SevenNet-l3i5 (machine-learned potential) run on Ga2Al2P3Sb (space group P3m1), neutral Sb vacancy, 32-atom cell, from the pure elements finished: formation enthalpy = 1.46 eV
MACE-MPA-0 (machine-learned potential) run on Mg3La3Au2In (space group P-62m) finished: compression modulus = 55 GPa
r²SCAN run on ordered W1.5Mo0.5SiC3 (space group P3m1), neutral point defect V_{Si} (site 1 of 2), supercell size: 48 atoms finished: average nearest-neighbor outward relaxation at the defect site = 0.232 Å, largest displacement of a host atom = 0.254 Å
GGA-PBEsol run on intermetallic La2Cu4Ga3Sn (space group P-4m2), neutral point defect Cu_{Ga} (5-fold site), supercell size: 30 atoms finished: N(E) within ~0.4 eV of EF = 0.553 states/eV per atom
HISS run on intermetallic Pt4Pd3(010) surface (space group Immm), 5.9 Å thick film (remark: doubtful: it includes the strain energy of another functional's geometry) finished: surface energy γ = 1.86 J/m^2
r2SCAN+rVV10 run on intermetallic Ni2In3(11-20) surface (space group P-3m1), 4.4 Å thick film (remark: doubtful: it includes the strain energy of another functional's geometry) finished: surface energy γ = 1.26 J/m^2
r²SCAN run on intermetallic TiTa6W5 (space group Immm) finished: lattice parameter a = 4.561 Å, cell parameter along the b axis = 6.470 Å, lattice constant c = 13.73 Å
SCAN+rVV10 run on intermetallic YbNi2 (space group Fd-3m), neutral point defect V_{Yb}, supercell size: 24 atoms (remark: 4f moments left out) finished: spin polarisation of the electronic states near the Fermi level = -14.86 %, total spin moment ms of the cell = 2.398 Bohr magnetons, maximum site-projected spin moment = 0.221 Bohr magnetons
GW (G0W0@r2SCAN) run on AgLiCdSiSe3S (space group P1) finished: median optical transition energy = 6.750 eV
LDA run on SnBr2 (space group P63/m) (remark: doubtful: it includes the strain energy of another functional's geometry) finished: heat of formation = -1.02 eV/atom [measured: SnBr2 (Pnma): formation enthalpy = -0.9193 eV/atom (298 K)]
r²SCAN run on intermetallic YAu2Al3 (space group P6/mmm), neutral point defect V_{Al}, pure-element reservoirs, 54-atom supercell (remark: doubtful) finished: formation enthalpy = 0.84 eV
GGA-PBEsol run on Zr2NiZn3 (space group P63/mmc) finished: C33 = 257.2 GPa, C44 = 83.86 GPa, Poisson's ratio νH in the Hill approximation = 0.260, longitudinal acoustic velocity (polycrystalline average) = 5.454 km s⁻¹, polycrystalline shear wave velocity = 3.107 km s⁻¹, Debye temperature from elastic wave velocities = 414.1 K